{"compound": "Al5P3As2", "space_group": "Cm", "method": "HSE06", "shortest distance between two atoms [Å]": 2.372}
{"compound": "intermetallic CoNi2Sn4", "space_group": "C2/m", "method": "r2SCAN", "shortest distance between two atoms [Å]": 2.508}
{"compound": "Ge6SiC", "space_group": "Cm", "method": "r2SCAN", "shortest distance between two atoms [Å]": 2.020}
{"compound": "intermetallic Cr2Al (10-10)", "space_group": "P-3m1", "system": "14.1 Å thick layer", "method": "r2SCAN", "remark": "doubtful", "shortest distance between two atoms [Å]": 2.141}
{"compound": "thallium copper hafnium sulfide Tl2Cu2HfS4", "space_group": "C2/m", "method": "r2SCAN", "shortest distance between two atoms [Å]": 2.291}
{"compound": "hafnium ruthenium silicide Hf2RuSi2", "space_group": "C2/m", "method": "r2SCAN", "shortest distance between two atoms [Å]": 2.324}
{"compound": "In2HfSiO7", "space_group": "Cm", "method": "HSE06", "shortest distance between two atoms [Å]": 1.606}
{"compound": "CsRbO2Cl", "space_group": "Cm", "method": "r2SCAN", "shortest distance between two atoms [Å]": 1.334}
{"compound": "nickel silicide Ni7Si3", "space_group": "C2/m", "method": "r2SCAN", "shortest distance between two atoms [Å]": 2.287}
{"compound": "chromium tantalum carbide Cr2Ta2C3", "space_group": "C2/m", "method": "PBEsol", "shortest distance between two atoms [Å]": 1.942}
{"compound": "Pt3SSe3Te2", "space_group": "Cm", "method": "PBEsol", "shortest distance between two atoms [Å]": 2.384}
{"compound": "intermetallic SrRhBi", "space_group": "P21/m", "method": "r2SCAN", "shortest distance between two atoms [Å]": 2.692}
{"compound": "LaTl5Te4", "space_group": "C2/m", "method": "r2SCAN", "shortest distance between two atoms [Å]": 3.138}
{"compound": "monoclinic Lu2O3", "space_group": "C2/m", "method": "HSE06", "shortest distance between two atoms [Å]": 2.147}
{"compound": "Ag2Zn2TeO6", "space_group": "C2/m", "method": "HSE06", "shortest distance between two atoms [Å]": 1.897}
{"compound": "Mg4Co", "space_group": "C2/c", "method": "PBEsol", "shortest distance between two atoms [Å]": 2.551}